Simulation summary

Task: estimate the DFT-PBEsol result for O4PtZn2 (space group Cmmm) (remark: doubtful).
Answer: mean electronic relative permittivity 5.450 and long-wavelength refractive index (mean over directions) 2.334

Task: estimate the DFT-PBEsol result for Cl6Fr2ScTl (space group Fm-3m).
Answer: mean electronic relative permittivity 3.392, long-wavelength refractive index (mean over directions) 1.842, birefringence (extraordinary less ordinary index) 0.000 and lowest optical phonon at the zone centre (negative if imaginary) -29.54 cm⁻¹

Q: What does DFT-PBEsol give for CsRbLi2Hg2Te4 (space group Cmm2)?
A: The mean electronic relative permittivity is 6.013 and the long-wavelength refractive index (mean over directions) is 2.452.

Q: What does DFT-PBEsol give for Mg2SnTe4Tl2 (space group C2/m) (remark: doubtful)?
A: The mean electronic relative permittivity is 14.40 and the long-wavelength refractive index (mean over directions) is 3.795.

Q: What does DFT-PBEsol give for Ca2O5W (space group C2/c)?
A: The mean electronic relative permittivity is 4.621 and the long-wavelength refractive index (mean over directions) is 2.150.

Task: estimate the DFT-PBEsol result for Cs2BaCaZnSe4 (space group Cm).
Answer: mean electronic relative permittivity 4.680 and long-wavelength refractive index (mean over directions) 2.163

Task: estimate the r²SCAN+D3(BJ) result for Br5K2P (space group C2).
Answer: mean electronic relative permittivity 2.906 and long-wavelength refractive index (mean over directions) 1.705

Q: What does N12 give for Cs3SeTaTe3 (space group R3m)?
A: The mean electronic relative permittivity is 4.213 and the long-wavelength refractive index (mean over directions) is 2.053.

Q: What does DFT-PBEsol give for CdPb3Se4 (space group C2/m) (-2.25% equibiaxial strain in (010)) (remark: doubtful)?
A: The mean electronic relative permittivity is 20.02 and the long-wavelength refractive index (mean over directions) is 4.474.

Q: What does DFT-PBEsol give for Cs2KNb3O9 (space group P3m1)?
A: The mean electronic relative permittivity is 5.175, the long-wavelength refractive index (mean over directions) is 2.275 and the birefringence (extraordinary less ordinary index) is -0.164.

Q: What does DFT-r2SCAN give for ordered Mg0.5Zn0.5S (space group Pna21)?
A: The mean electronic relative permittivity is 4.486 and the long-wavelength refractive index (mean over directions) is 2.118.

Q: What does DFT-r2SCAN give for Na2HPS4 (space group Cm)?
A: The mean electronic relative permittivity is 3.434 and the long-wavelength refractive index (mean over directions) is 1.853.

Q: What does HLE16 give for chalcopyrite AgAlSe2 (at a pressure of 0.5 GPa)?
A: The mean electronic relative permittivity is 4.895 and the long-wavelength refractive index (mean over directions) is 2.212.
Measurements on AgAlSe2 (chalcopyrite, I-42d) at ambient pressure find a refractive index of 2.47.

Task: estimate the SOGGA result for HgP2 (space group Pna21) (remark: doubtful).
Answer: mean electronic relative permittivity 13.42 and long-wavelength refractive index (mean over directions) 3.663

Q: What does DFT-PBEsol give for RbScTe2 (space group R-3m) (+1% uniaxial strain along [1-100], other dimensions held) (remark: doubtful)?
A: The mean electronic relative permittivity is 8.306 and the long-wavelength refractive index (mean over directions) is 2.882.

Q: What does DFT (LDA) give for BrClH2Na4O2 (space group Pm)?
A: The mean electronic relative permittivity is 2.660 and the long-wavelength refractive index (mean over directions) is 1.631.

Q: What does DFT-r2SCAN give for pyrochlore O7Sc2Si2 (space group Fd-3m)?
A: The mean electronic relative permittivity is 4.112, the long-wavelength refractive index (mean over directions) is 2.028 and the birefringence (extraordinary less ordinary index) is 0.000.
As measured, O7Sc2Si2 (thortveitite, C2/m) has a refractive index of 1.756 (single crystal, at 589 nm, least principal value).

Task: estimate the r²SCAN+D3(BJ) result for GeLaMoO8Y (space group I-4).
Answer: mean electronic relative permittivity 4.330, long-wavelength refractive index (mean over directions) 2.081 and birefringence (extraordinary less ordinary index) -0.057

Q: What does SG4 give for CuGa3P2S2 (space group P-4m2) (remark: doubtful)?
A: The mean electronic relative permittivity is 9.916 and the long-wavelength refractive index (mean over directions) is 3.149.

Task: estimate the DFT-PBEsol result for BaBiO6V (space group P312) (remark: doubtful).
Answer: mean electronic relative permittivity 5.952 and long-wavelength refractive index (mean over directions) 2.440

Q: What does DFT-PBEsol give for ordered GaP0.75As0.25 (space group P3m1) ((11-20)-plane biaxial strain: +1%, cell clamped out of plane) (remark: doubtful)?
A: The mean electronic relative permittivity is 11.13 and the long-wavelength refractive index (mean over directions) is 3.336.

Task: estimate the DFT-r2SCAN result for Ag3AsK3P (space group R3m).
Answer: mean electronic relative permittivity 7.013 and long-wavelength refractive index (mean over directions) 2.648

Q: What does DFT-PBEsol give for Sr3CaCl8 (space group Pm-3m)?
A: The mean electronic relative permittivity is 3.069, the mean lattice thermal conductivity at 300 K is 1.606 W/(m K), the mean lattice thermal conductivity at 300 K with a single isotope of each element is 1.611 W/(m K), the long-wavelength refractive index (mean over directions) is 1.752 and the birefringence (extraordinary less ordinary index) is 0.000.

Task: estimate the DFT-PBEsol result for Au3NbS2SeTe (space group Cm) (remark: doubtful).
Answer: mean electronic relative permittivity 8.994 and long-wavelength refractive index (mean over directions) 2.999